Computed values

monoclinic Ga5MgPt4 (Cm), [001] axis strained uniaxially by -1%
functional: HSE06 hybrid DFT
volume: 16.5 Å³ per atom

orthorhombic NbRu3Ta (Cmcm)
functional: DFT (PBEsol)
volume: 15.3 Å³ per atom